compound & system & theory & remark & result \\
\hline
Zn2SnO4 (P4122) with Al/(Al+Zn) = 3.12% (7.7×10²⁰ cm⁻³) & dopants: neutral and periodic, site neighbors: 6 O, lattice: undoped r2SCAN, SOC: off & r2SCAN & not checked against measurements & Fermi level above the conduction band edge (undoped host with as many electrons in rigid bands) 0.966 eV; density of states at the Fermi level (undoped host with as many electrons in rigid bands) 1.5e+21 per eV per cm³ \\
hexagonal GaN (P63mc) with Zr substituting for 6.25% of the Ga atoms (2.7×10²¹ cm⁻³) & neutral dopants in a periodic supercell, undoped r2SCAN lattice parameters, without SOC & LAK on r2SCAN geometries & not checked against measurements; dopant states pin the Fermi level, so the carrier count is an estimate & Fermi level above the conduction band edge 1.457 eV \\